First-principles data

* reaction Ru(acac)3* → Ru(acac)2* + acac* on Al-terminated RuAl(100) precovered with 14.9 Al per nm², 1.61 nm² cell, acac: acetylacetonate: rev-vdW-DF2 (remark: the layer is metastable) Ru-O distance in the transition state (breaking bond) 2.87 Å, magnitude of the transition state's imaginary frequency (rigid slab) 59 cm-1, zero-point correction to the forward barrier -0.04 eV